{"compound": "F-43m phase of BP with C-for-B substitution at 6.25% of the B positions (doping level 2.7×10²¹ cm⁻³)", "system": "periodic array of neutral dopants, at the undoped r2SCAN lattice, no spin-orbit coupling", "method": "r²SCAN", "remark": "the same calculation in HSE06 missed its lab check", "m*e,opt [mₑ]": 0.456, "unscreened free-carrier plasma energy [eV]": 2.84}